Computed values

* an isolated pair of neutral Tc and Te atoms, lowest electronic state found, spin-unrestricted: scalar-relativistic r2SCAN ⟨S²⟩(R = 1.4 Å) 0.76, ⟨S²⟩(R = 1.5 Å) 0.76, ⟨S²⟩(R = 1.6 Å) 0.76, ⟨S²⟩(R = 1.8 Å) 8.76, ⟨S²⟩(R = 2 Å) 8.77, ⟨S²⟩(R = 2.2 Å) 8.78
* bare Ru(0001) surface, C atom (bonded to F, and to 3 Ru of the surface) of intact adsorbed CF, at a coverage of 0.99/nm²: r2SCAN ΔSCF on r2SCAN+rVV10 geometries (remark: not checked against measurements) C 1s CLS relative to C coordinated to 4 H in an isolated CH4 molecule, with the pre-adsorption surface work function added -0.95 eV, initial-state C 1s CLS vs C bonded to 4 H in CH4(g), after adding Φ of the adsorbate-free surface 4.09 eV, relaxation contribution to the C 1s chemical shift relative to C bonded to 4 H in the free CH4 molecule, after addition of the adsorbate-free substrate's work function -5.04 eV
* α-aluminum oxide, pair made of interstitial H and Cl at the O position, lowest-energy structure taken separately for each charge: r2SCAN (remark: not checked against measurements) (+2/0) CTL above the VBM 4.33 eV, shift per unit pressure of the (+2/0) defect level measured from the valence band edge, E_T − E_V -1 meV/GPa, rate of change with pressure of E_C − E_T for the (+2/0) level 51 meV/GPa
* cubic Li2AgIn in F-43m: r2SCAN + Boltzmann transport (remark: this method missed its lab check) phonon-limited electron mean free path at 295 K, calculated as ρλ divided by the phonon-limited resistivity 12.4 nm, current-weighted electron MFP at 295 K 13.0 nm
* single F-for-O substitution in an amorphous oxide with cation composition In:Ga:Zn = 2:1:2, for E_F at the conduction band minimum and ½F2 and ½O2 reservoirs, at the oxygen site formerly bound to gallium at 1.82 and 1.85 Å and zinc at 1.98 Å: r2SCAN (remark: a learned potential made the glass; not checked against measurements; one site in one model; in a larger cell the conduction band may take its electrons; includes a lasting rearrangement of the glass) defect formation energy E^f[X^q] for q = -1 1.28 eV
* cubic rhodium metal in Fm-3m, free-standing (100) slab, 0.19 nm thick,, 1 monolayer: PBEsol on rescaled r2SCAN geometries (remark: not checked against measurements) formation energy per atom relative to the parent bulk crystal at 0 K 2.674 eV/atom, surface excess energy based on nominal area at 0 K 3.00 J m⁻²
* otherwise Cl-saturated Ge(001)(2×1), reaction SiH4(g) → SiH3* + H* (dissociative adsorption) at the two atoms of one dimer (bare Ge and bare Ge), surface cell area 2.56 nm²: r2SCAN+rVV10 (remark: this method missed its lab check on barriers) ΔE_TS with reactants at infinite separation as reference 0.01 eV, reverse reaction barrier 1.77 eV
* gaseous GaH(OH), name: hydrido(hydroxo)gallium: binary-encounter-Bethe (BEB) theory on Hartree-Fock orbitals with an ωB97M-V threshold (remark: not checked against measurements) total ionization cross section at an incident electron energy of 10 eV 0.210 Å², total ionization cross section at an incident electron energy of 12 eV 0.444 Å², total ionization cross section at an incident electron energy of 15 eV 0.985 Å², total ionization cross section at an incident electron energy of 20 eV 2.09 Å², total ionization cross section at an incident electron energy of 30 eV 3.59 Å², total ionization cross section at an incident electron energy of 50 eV 4.87 Å²